When an O vacancy near the interface of amorphous La2O3 on amorphous HfO2 (5.4 Å into the amorphous HfO2 from interface 1, at a site bonded to 3 Hf) is calculated with HSE06 (remark: one site in one model; shallow levels aren't counted; a lower structure may be missing), the equilibrium charge state for E_F = E_VBM of a-La2O3 is 2 e and the charge state of lowest formation energy at the conduction band minimum of amorphous La2O3 is -2 e.

When oxygen-vacancy–fluorine complex near the interface of an amorphous La2O3 film on amorphous SiO2 (1.8 Å into the a-La2O3 from interface 1) is calculated with HSE06 (remark: one site in one model; shallow levels aren't counted; includes a wider rearrangement of the stack), the equilibrium charge state for E_F = E_VBM of a-La2O3 is 3 e and the charge state of lowest formation energy at the conduction band minimum of amorphous La2O3 is -1 e.